Simulation summary

| Formula | Space group | System | Functional | Remark | Vacuum work function [eV] | expt. |
|---|---|---|---|---|---|---|
| tetragonal YSc2InO | P4/mmm | (101)-oriented surface, outermost layer ScInO, subsurface YSc | r2SCAN | - | 3.36 | - |
| rhombohedral Ba2Ta15O32 | R-3 | (01-12)-oriented surface, outermost layer 2 O, subsurface O | r2SCAN | - | 4.05 | - |
| TiCrAs | P-62m | (11-21) surface, ending in 2 As over 2 Ti | r2SCAN | - | 4.29 | - |
| cubic LiCu2Si | Fm-3m | (111)-oriented surface, outermost layer Li, subsurface Cu | r2SCAN | - | 2.60 | - |
| B2 LaMg | Pm-3m | (100)-oriented surface, outermost layer Mg, subsurface La | r2SCAN | - | 3.48 | - |
| tetragonal Sc3Ru2Sn | P4/mmm | (001)-oriented surface, outermost layer Sn, subsurface Sc | r2SCAN | - | 4.42 | - |
| tetragonal Zr2PdSb3 | P-4m2 | (101)-oriented surface, outermost layer Sb, subsurface Pd | r2SCAN | - | 4.38 | - |
| hexagonal PrAuSn | P63/mmc | (0001)-oriented surface, outermost layer half a plane of Pr, subsurface AuSn | r2SCAN | - | 2.25 | - |
| tetragonal Ti5Si3 | I4/mcm | (001)-oriented surface, outermost layer Si, subsurface 2 Ti | r2SCAN | - | 5.05 | Ti5Si3 (P63/mcm): work function 3.71 eV |
| cubic Zr6Pt7Al16 | Fm-3m | (110)-oriented surface, outermost layer 2 Al, subsurface 2 Zr | r2SCAN | - | 4.19 | - |
| UCu4Al8 | I4/mmm | (101) surface, ending in half a plane of Al over UCu2Al2 | r2SCAN | - | 4.00 | - |
| Er2Fe2Si2C | C2/m | (100) surface, ending in half a plane of Er over Si | r2SCAN | - | 3.56 | - |
| α″-Fe8N | - | (101)-oriented surface, outermost layer 3 Fe, subsurface Fe | r2SCAN | - | 4.74 | - |
| CuPtPSe2 | Cmc21 | (001) surface, ending in P over Cu | r2SCAN | - | 5.15 | - |
| ScNi2Ga | Fm-3m | (100) surface, ending in ScGa over 2 Ni | r2SCAN | - | 3.47 | - |
| Hf2TlC MAX phase | - | (0001)-oriented surface, outermost layer Hf, subsurface C | r2SCAN | - | 4.73 | - |
| hexagonal BaAu5 | P6/mmm | (11-21)-oriented surface, outermost layer half a plane of Au, subsurface BaAu4 | r2SCAN | - | 3.75 | - |
| triclinic Mn4GaAl | P-1 | (010)-oriented surface, outermost layer Mn, subsurface Mn and Al | r2SCAN | - | 3.68 | - |
| monoclinic Ti5TaO12 | C2/m | (11-1)-oriented surface, outermost layer 3 O, subsurface 3 Ti | r2SCAN | - | 5.25 | - |
| tetragonal CrH2 | I4/mmm | (110)-oriented surface, outermost layer 2 H, subsurface Cr | r2SCAN | - | 5.02 | - |
| tetragonal La2Ni4GaSb3 | P-4m2 | (100)-oriented surface, outermost layer LaNi2Sb2, subsurface LaNi2GaSb | r2SCAN | - | 3.98 | - |
| hexagonal SrAgP | P63/mmc | (0001)-oriented surface, outermost layer half a plane of Sr, subsurface AgP | r2SCAN | The ionisation energy lies outside the usual range, so it may be wrong | 1.65 | - |
| orthorhombic Ti6NbZn5 | Cmmm | (001)-oriented surface, outermost layer 3 Zn, subsurface 3 Ti | r2SCAN | - | 4.25 | - |
| orthorhombic LaNi4Rh | Cmmm | (001)-oriented surface, outermost layer Ni2Rh, subsurface LaNi2 | r2SCAN | - | 4.74 | - |
| monoclinic ZrNbO4 | C2/m | (100)-oriented surface, outermost layer O, subsurface Nb, O and O | r2SCAN | - | 3.77 | - |
| CaZn5 | P6/mmm | (10-11) surface, ending in half a plane of Zn over CaZn2 | r2SCAN | - | 3.66 | - |
| hexagonal Ni3Cu | P-6m2 | (10-10)-oriented surface, outermost layer Ni, subsurface 2 Ni | r2SCAN | - | 4.69 | - |
| orthorhombic Y2CoB10 | Pbam | (010)-oriented surface, outermost layer B, subsurface Co | r2SCAN | - | 4.61 | - |
| cubic Co7NiSi16 | Fm-3m | (100)-oriented surface, outermost layer 8 Si, subsurface 4 Co | r2SCAN | - | 4.82 | - |
| orthorhombic Ca2YAu3 | Cmmm | (010)-oriented surface, outermost layer Ca, subsurface Au | r2SCAN | - | 2.95 | - |
| SrPt2Al2 | I4/mmm | (101) surface, ending in Sr over Al | r2SCAN | - | 2.24 | - |
| triclinic Ca4Ti4O11 | P1 | (010)-oriented surface, outermost layer 2 O, subsurface CaO | r2SCAN | - | 3.43 | - |